First-principles data

| crystal | case | theory | remark | initial-state Zn 1s core-level shift (CLS) from the mean Zn binding energy in the defect-free film [eV] | initial-state zinc 1s core-electron binding energy minus that of the same atom without the defect [eV] |
|---|---|---|---|---|---|
| amorphous mixed oxide of indium, gallium and zinc in the atomic proportions 2:1:3 | Zn atom (bonded to 4 O and 1 H; to 4 O without the defect; 1.73 Å from the defect) at interstitial H (charge -1; as H on metal; nearest metals Zn at 1.6 Å, Zn at 1.7 Å, Ga at 2.5 Å, Zn at 2.5 Å and Ga at 3.0 Å) | r2SCAN | not checked against measurements; a learned potential made the glass; usually not the lowest form at this charge; without the cell's charged background, about 0.2 eV higher per unit of positive charge; with the core hole its sign may differ | -0.02 | 0.07 |
| amorphous Ga-Zn oxide (Ga:Zn = 1:5) | Zn atom (bonded to 5 O; 3.64 Å from the defect) at an O vacancy holding one H (charge +1; as H on metal; the missing O was bonded to 4 Zn; nearest metals Zn at 1.9 Å, Zn at 2.0 Å, Zn at 2.0 Å, Zn at 2.4 Å and Zn at 3.1 Å) | r2SCAN | not checked against measurements; a learned potential made the glass; without the cell's charged background, about 0.2 eV higher per unit of positive charge; with the core hole its sign may differ | 0.02 | -0.09 |